DFT results

Calculations on ScHfIr2 in P4/mmm with r2SCAN meta-GGA yield a formation energy per atom of -1.06 eV per atom. Calculations on SrCaSe3S in Aem2, No. 39 with SevenNet-l3i5 (machine-learned potential) yield a formation energy per atom of -1.32 eV per atom. Calculations on Hf6ZrNbN8 in C2, No. 5 with PET-OMat-S (machine-learned potential) yield a formation energy per atom of -1.72 eV per atom. Calculations on Y6Si2CI6 in C2/m, No. 12 with DFT-LDA yield a formation energy per atom of -1.42 eV per atom. Calculations on ZrTaSi in P-62m, No. 189 with mBEEF (remark: doubtful: it includes the strain energy of another functional's geometry) yield a formation energy per atom of -0.60 eV per atom. Calculations on Cr2WMoN4 in P-6m2, No. 187 with GGA-PBEsol yield a formation energy per atom of -0.60 eV per atom. With r2SCAN meta-GGA, we obtain for Sr4BiSbBr2 in P21/m, No. 11 a formation energy per atom of -1.70 eV per atom. With GGA-PBEsol, we obtain for Ru5Ni3Ir3Co in Imm2 a formation energy per atom of 0.08 eV per atom. Calculations on Mg2CdSe3 in Cc, No. 9 with HSE06 hybrid DFT yield a formation energy per atom of -1.20 eV per atom. Calculations on Cs4La4Bi4SeS in Cmmm with r2SCAN meta-GGA yield a formation energy per atom of -1.25 eV per atom. Calculations on Ti2CuAl in P21/m with PET-OMat-S (machine-learned potential) yield a formation energy per atom of -0.21 eV per atom. With r2SCAN meta-GGA, we obtain for Si2GeSn in Fmm2, No. 42 a formation energy per atom of 0.19 eV per atom.